First-principles data

Q: What does harmonic phonons in HSE06 (as a correction to r²SCAN's) give for TlPbZrNbO₆ [R3m, no. 160] (element: Zr)?
A: The root-mean-square displacement of Zr along one axis at 0 K by HSE06 is 0.0337 Å and the root-mean-square displacement of Zr along one axis at 298 K by HSE06 is 0.071 Å.